Computed values

formula, space group, system, functional, remark, mean electron mass [electron masses], measured
AlInZn3Se6, R3, -, r²SCAN, -, 0.17, -
ordered Ge0.5Si0.5O2, Fdd2, uniaxial strain ∥ [001]: +1.5%, PBEsol, -, 0.50, -
ZnLaMg2P3, P63/mmc, -, v2-sregTM, -, 0.47, -
SnNa2MgSe4, I-4, -, PBEsol, -, 0.24, -
BiHg2SbO6, R-3, -, mBJ, -, 0.52, -
K5AgO2Se, P4/mmm, -, HSE06, -, 0.58, -
C12H10Cl2ZnN2O4, P-1, "+3% uniaxial deformation along [100], cell otherwise fixed", rVV10, -, 2.93, -
AlCsS2, C2/c, -, LDA, -, 0.31, -
CaBa3Ge2O8, P-3m1, -, PBEsol, -, 0.39, -
Mo4ZrHfO16, C2, (001) in-plane biaxial strain of +0.5%, r²SCAN, -, 1.64, -
HfZrGe2O8, Pm, -, PBEsol, -, 0.74, -
8H-carborundum, -, (11-20) in-plane biaxial strain of -2.4%, HSE06, -, 0.37, unstrained SiC (phase not stated): electron mass 0.6 m_e (mean value)
C14H12Ag2F6N4S4, P-1, -, rVV10, -, 2.35, -
Sn3HgPb2S6, C2/m, -, HSE06, doubtful, 0.17, -
ZnBaGe2O6, R-3, -, mTASK, -, 0.43, -
NbTa2SbO10, Pm, (010) in-plane biaxial strain of +1.5%, rev-vdW-DF2, doubtful, 1.21, -
C14H14Cl2CdN2O, P-1, -, r²SCAN+D3(BJ), doubtful, 3.48, -
C6H6BrN, P21/m, P = 1.5 GPa, MS1, doubtful, 3.07, -
OsCaSrH6, F-43m, -, HSE06, -, 0.73, -
HfAg2SeO6, Fm-3m, cell parameters taken from Ag2HfTeO6, mBJ, -, 0.48, -
C7H4BrNS, P21, -, MS1, -, 2.70, -
Zn7CdS7Se, P3m1, -, PBEsol, -, 0.15, -
Na5H4F, R-3m, +0.5% biaxial strain in the (0001) plane, vdW-DF, -, 0.54, -
silver hydrogen fluoride (AgHF2), P63/mmc, -, HISS, -, 0.60, -
tetradecafluoropentacene (C22F14), P21/c, (010) in-plane biaxial strain of -1%, LDA, -, 3.21, -
orthorhombic-I zirconium oxide, -, +4.5% shear deformation between [010] and [001], PBEsol, -, 1.34, -
ZnCa4Se5, R-3m, -, PBEsol, -, 0.44, -
CCl3F3Si, C2/m, -, vdW-DF-C09, -, 2.30, -
CdZn2Se3, Cmc21, cell parameters taken from Zn2CdS3, PBEsol, -, 0.11, -
HP1-SiS2, P21/c, "-3.6% uniaxial strain along [001], other dimensions held", rev-vdW-DF2, -, 0.55, -
C14H24Pb2, C2/m, -, LDA, doubtful, 2.84, -
TcRb3O4, I-42m, "+2% uniaxial deformation along [100], cell otherwise fixed", WC, -, 1.47, -